Simulation summary

near-interfacial V_O in an amorphous La₂O₃/HfO₂ bilayer, both layers amorphous, 4-coordinated site (all Hf) in amorphous HfO₂, 3.2 Å away from interface 1 by DFT-r2SCAN (remark: one site in one model; shallow levels aren't counted; the defect moves or rebonds away from this site; a lower structure may be missing) -> stable charge state at the a-La₂O₃ VBM 2 e, stable charge state at the CBM of amorphous La₂O₃ 0.00 e